Simulation summary

O-site F dopant in low-density a-InGaZnO4 (4.75 g/cc), mean over 4 sites with 2 In + 1 Ga around the defect's anion, Fermi level at the conduction band minimum, against ½F2 and ½O2 by DFT-HSE06 (remark: a learned potential made the glass; not checked against measurements) → formation energy (charge +1) -0.51 eV
CH2C(C)CHC adsorbate on Ru(0001) by rev-vdW-DF2 (remark: this method missed its lab check) → formation energy (against CH4(g) and H2(g)) 4.30 eV